At the PBEsol level, a sheet of Nb2CSe2 shows an average DOS within approximately ±0.4 eV of the Fermi level of 0.227 states/eV per atom.
At the HISS level, BaCaSr2Cd4 in Pm shows an average DOS within approximately ±0.4 eV of the Fermi level of 0.702 states/eV per atom.
At the HSE06 level, Ru replacing Co (Ru$_{\mathrm{Co}}$) (site 1 of 3) in B$_4$Co$_5$La$_2$ in Fmmm (substituted fraction x = 1/15) shows an average DOS within approximately ±0.4 eV of the Fermi level of 0.188 states/eV per atom.
At the r2SCAN+D3(BJ)-ATM level, As replacing Sb (As$_{\mathrm{Sb}}$) in Pd$_2$SbZr in P6$_3$/mmc (substituted fraction x = 1/8) shows an average DOS within approximately ±0.4 eV of the Fermi level of 0.515 states/eV per atom.
At the HSE06 level, a neutral Fe vacancy (V$_{\mathrm{Fe}}$) in Fe$_2$Ni$_3$Pt$_3$ in I4$_1$22 (32-atom host supercell) shows an average DOS within approximately ±0.4 eV of the Fermi level of 0.222 states/eV per atom, a spin polarisation of the electronic states near the Fermi level of -11.74 %, a net μ$_{spin}$ per cell of 40.58 μ_B and a maximum local spin moment of 3.663 μ_B.
At the PBEsol level, Ba2CoZnN in P4/mmm shows an average DOS within approximately ±0.4 eV of the Fermi level of 0.613 states/eV per atom.
At the SG4 level, Ag$_{12}$SnZn$_3$ in P4/mmm shows an average DOS within approximately ±0.4 eV of the Fermi level of 0.288 states/eV per atom.
At the r2SCAN level, Au$_2$CoCu$_2$N$_2$Ni$_3$ in Fmmm shows an average DOS within approximately ±0.4 eV of the Fermi level of 0.501 states/eV per atom, a spin polarisation of the electronic states near the Fermi level of -33.21 %, a maximum local spin moment of 1.713 μ_B and a mixing enthalpy with respect to P4/mmm Ni$_2$AuCuN and P4/mmm Co$_2$AuCuN of 5.573 meV atom⁻¹.
According to r2SCAN-L, A15 triniobium aluminide in Pm-3n has an average DOS within approximately ±0.4 eV of the Fermi level of 1.291 states/eV per atom.
According to PBEsol, Sn replacing Si (Sn$_{\mathrm{Si}}$) in Rh$_2$Si in Pnma (substituted fraction x = 1/8) has an average DOS within approximately ±0.4 eV of the Fermi level of 0.666 states/eV per atom.
At the r2SCAN-L level, Ir replacing Rh (Ir$_{\mathrm{Rh}}$) in Al$_2$LaNiRh in Cmme (substituted fraction x = 1/6) shows an average DOS within approximately ±0.4 eV of the Fermi level of 0.641 states/eV per atom.
According to HSE06, a neutral Au-on-Sb antisite in Pd2AuSnSb in P3m1 (30-atom cell) has an average DOS within approximately ±0.4 eV of the Fermi level of 0.274 states/eV per atom.